Formula	Space group	Functional	Result
Cu3Au-type Mn3Ge	-	r2SCAN	average Bader volume of Mn 12.5 Å³; average Bader volume of Ge 17.8 Å³
monoclinic Hg2AsCl2	C2/m	r²SCAN+rVV10	average Bader volume of Hg 24.8 Å³; average Bader volume of As 22.2 Å³; average Bader volume of Cl 27.4 Å³
cubic LaYAuZn	F-43m	r2SCAN	average Bader volume of La 23.0 Å³; average Bader volume of Y 17.6 Å³; average Bader volume of Au 33.0 Å³; average Bader volume of Zn 26.0 Å³
monoclinic CsMn2GeI8	C2/m	r²SCAN+U+rVV10	average Bader volume of Cs 41.5 Å³; average Bader volume of Mn 16.5 Å³; average Bader volume of Ge 17.3 Å³; average Bader volume of I 48.3 Å³
tetragonal Th3PaSe4	I4/mmm	r²SCAN+rVV10	average Bader volume of Th 23.6 Å³; average Bader volume of Pa 23.4 Å³; average Bader volume of Se 27.1 Å³
triclinic Ag2PbAuCl6	P-1	r²SCAN+rVV10	average Bader volume of Ag 20.4 Å³; average Bader volume of Pb 24.2 Å³; average Bader volume of Au 20.5 Å³; average Bader volume of Cl 28.7 Å³
C20H14N4	P-1	r²SCAN+rVV10	average Bader volume of C 10.8 Å³; average Bader volume of H 6.3 Å³; average Bader volume of N 13.1 Å³
orthorhombic La2GaAs	Cmcm	r²SCAN+rVV10	average Bader volume of La 25.1 Å³; average Bader volume of Ga 30.6 Å³; average Bader volume of As 36.5 Å³
monoclinic Ag5Co2F12	C2/m	r²SCAN+U	average Bader volume of Ag 18.2 Å³; average Bader volume of Co 7.6 Å³; average Bader volume of F 13.6 Å³
NiTeSe2	P21	r²SCAN+rVV10	average Bader volume of Ni 13.9 Å³; average Bader volume of Te 26.3 Å³; average Bader volume of Se 26.4 Å³
tetragonal Nb4VIr5	P4/mmm	r2SCAN	average Bader volume of Nb 12.7 Å³; average Bader volume of V 8.7 Å³; average Bader volume of Ir 18.9 Å³
monoclinic La2PdGa2	C2/m	r2SCAN	average Bader volume of La 23.7 Å³; average Bader volume of Pd 25.0 Å³; average Bader volume of Ga 22.7 Å³
monoclinic Cu2IrO5	C2/c	r2SCAN	average Bader volume of Cu 8.4 Å³; average Bader volume of Ir 11.2 Å³; average Bader volume of O 10.9 Å³
VMnAs2	Pnnm	r2SCAN	average Bader volume of V 10.9 Å³; average Bader volume of Mn 11.4 Å³; average Bader volume of As 22.8 Å³
monoclinic Sr3Al2Sb4	C2/m	r²SCAN+rVV10	average Bader volume of Sr 21.2 Å³; average Bader volume of Al 12.0 Å³; average Bader volume of Sb 48.7 Å³
Tl2AgBr3Cl	Amm2	r²SCAN+rVV10	average Bader volume of Tl 30.3 Å³; average Bader volume of Ag 22.7 Å³; average Bader volume of Br 35.1 Å³; average Bader volume of Cl 29.7 Å³
orthorhombic Mg8ZnAl2	Immm	r2SCAN	average Bader volume of Mg 8.8 Å³; average Bader volume of Zn 48.7 Å³; average Bader volume of Al 54.3 Å³
Cu2MnSbO4	P-3m1	r²SCAN+U	average Bader volume of Cu 17.3 Å³; average Bader volume of Mn 9.4 Å³; average Bader volume of Sb 14.9 Å³; average Bader volume of O 13.0 Å³
RbNdSnBr6	P312	r²SCAN+rVV10	average Bader volume of Rb 29.7 Å³; average Bader volume of Nd 19.7 Å³; average Bader volume of Sn 23.4 Å³; average Bader volume of Br 44.1 Å³
triclinic PbOsF7	P-1	r²SCAN+rVV10	average Bader volume of Pb 20.8 Å³; average Bader volume of Os 10.2 Å³; average Bader volume of F 12.7 Å³
triclinic C27H27NO4	P1	r²SCAN+rVV10	average Bader volume of C 9.7 Å³; average Bader volume of H 6.0 Å³; average Bader volume of O 15.5 Å³; average Bader volume of N 12.2 Å³
hexagonal DyCuPb	P6_3/mmc	r2SCAN	average Bader volume of Dy 18.1 Å³; average Bader volume of Cu 18.0 Å³; average Bader volume of Pb 30.9 Å³
tetragonal Ti3Ru2Pt	P4/mmm	r2SCAN	average Bader volume of Ti 9.2 Å³; average Bader volume of Ru 19.9 Å³; average Bader volume of Pt 21.4 Å³
BaCuBi	P63/mmc	r²SCAN+rVV10	average Bader volume of Ba 28.6 Å³; average Bader volume of Cu 21.8 Å³; average Bader volume of Bi 40.4 Å³
Ti4Al2CN	P-3m1	r2SCAN	average Bader volume of Ti 10.1 Å³; average Bader volume of Al 21.6 Å³; average Bader volume of C 12.6 Å³; average Bader volume of N 11.4 Å³
Ca4ScSe5	I4/mmm	r²SCAN+rVV10	average Bader volume of Ca 13.4 Å³; average Bader volume of Sc 12.8 Å³; average Bader volume of Se 35.6 Å³
CrF3	Fd-3m	r²SCAN+U	average Bader volume of Cr 7.5 Å³; average Bader volume of F 14.2 Å³
tetragonal Mg2MoPd9	P4/mmm	r2SCAN	average Bader volume of Mg 5.4 Å³; average Bader volume of Mo 13.2 Å³; average Bader volume of Pd 17.4 Å³
cubic LaYPdAu	F-43m	r2SCAN	average Bader volume of La 21.6 Å³; average Bader volume of Y 16.6 Å³; average Bader volume of Pd 28.1 Å³; average Bader volume of Au 30.2 Å³
orthorhombic Sc2PdPtGa4	Amm2	r2SCAN	average Bader volume of Sc 11.5 Å³; average Bader volume of Pd 21.2 Å³; average Bader volume of Pt 24.3 Å³; average Bader volume of Ga 16.5 Å³
orthorhombic Ra2CdSb2	Ibam	r²SCAN+rVV10	average Bader volume of Ra 36.1 Å³; average Bader volume of Cd 22.6 Å³; average Bader volume of Sb 52.9 Å³
Ni2AsTe	P-6m2	r2SCAN	average Bader volume of Ni 11.6 Å³; average Bader volume of As 18.8 Å³; average Bader volume of Te 22.7 Å³